Simulation summary

[HSE06 ΔSCF on r2SCAN+rVV10 geometries] amorphous SiO2 with 4.1 OH per nm², Si atom (in a molecule with no bond to the surface; bonded to 4 I) of intact adsorbed SiI4, coverage 0.69 per nm² (remark: its lab check passed, but had no case like this; one small patch, and a learned potential made the glass; the surface is metastable, as it has a lower form): binding energy Eb of the silicon 2p3/2 level with respect to the vacuum level of the surface without adsorbates (calibrated to one measured line) = 108.20 eV, silicon 2p3/2 core-electron binding energy shift (ΔCEBE) from the same level in the substrate = -0.71 eV
[PBEsol ΔSCF on r2SCAN+rVV10 geometries] clean (001)-oriented monoclinic HfO2 surface, Si atom (in H5Si2; bonded to 3 H and Si) of reacted Si2H6 (split into H5Si2 (on Hf and O) and H (on Hf)), at a coverage of 0.95/nm² (remark: its lab check passed, but had no case like this; the surface is metastable, as it has a lower form; other products may be lower): binding energy Eb of the silicon 2p3/2 level with respect to the vacuum level of the surface without adsorbates (calibrated to one measured line) = 106.04 eV
[PBEsol ΔSCF on r2SCAN+rVV10 geometries] bare β-Si3N4(0001), Si atom (in C2H8NSi; bonded to 2 H and N, and to N of the surface) of reacted SiH3(NMe2) (split into C2H8NSi (on N and Si) and H (on Si)), coverage 0.67 per nm² (remark: its lab check passed, but had no case like this; the surface is metastable, as it has a lower form; other products may be lower): binding energy Eb of the silicon 2p3/2 level with respect to the vacuum level of the surface without adsorbates (calibrated to one measured line) = 107.35 eV, silicon 2p3/2 core-electron binding energy shift (ΔCEBE) from the same level in the substrate = 0.62 eV
[HSE06 ΔSCF on r2SCAN+rVV10 geometries] Si(111), with one OH on each top Si atom, surface Si atom (bonded to 3 Si, and to O of the adsorbate; 2.4 Å below the adsorbate-free surface's top heavy atom) beside reacted MoO2Cl2 (split into Cl2MoO (on O) and O (on Si)), coverage 0.87 per nm² (remark: its lab check passed, but had no case like this; an idealized termination; other products may be lower): binding energy Eb of the silicon 2p3/2 level with respect to the vacuum level of the surface without adsorbates (calibrated to one measured line) = 104.58 eV, silicon 2p3/2 core-electron binding energy shift (ΔCEBE) from the same level in the substrate = 0.79 eV
[r2SCAN ΔSCF on r2SCAN+rVV10 geometries] bare (001) surface of C54-TiSi2, surface Si atom (bonded to 2 Si and 4 Ti, and to W of the adsorbate; 0.1 Å below the adsorbate-free surface's top heavy atom) beside reacted WCl5 (split into Cl4W (on Si and Ti) and Cl (on Ti)), at a coverage of 0.64/nm² (remark: its lab check passed, but had no case like this; the thin slab distorts; the surface is metastable, as it has a lower form; other products may be lower): Si 2p3/2 core-level binding energy (CLBE, Fermi-level reference, aligned to one measured peak) = 99.25 eV, silicon 2p3/2 core-electron binding energy shift (ΔCEBE) from the same level in the substrate = 0.28 eV, Si 2p3/2 initial-state shift vs. the substrate line = 0.24 eV, relaxation contribution to the Si 2p3/2 chemical shift with respect to the substrate peak = 0.04 eV
[RPBE ΔSCF on r2SCAN+rVV10 geometries] NiSi(010) (clean surface, Pnma indexing, b = shortest axis), surface Si atom (bonded to 4 Ni and Si, and to N of the adsorbate; 0.2 Å above the adsorbate-free surface's top heavy atom) beside intact adsorbed Ta(NMe2)5, at a coverage of 0.44/nm² (remark: its lab check passed, but had no case like this; the thin slab distorts; the surface is metastable, as it has a lower form; at best metastable, as a reacted form is lower): Si 2p3/2 core-level binding energy (CLBE, Fermi-level reference, aligned to one measured peak) = 100.00 eV, silicon 2p3/2 core-electron binding energy shift (ΔCEBE) from the same level in the substrate = 0.33 eV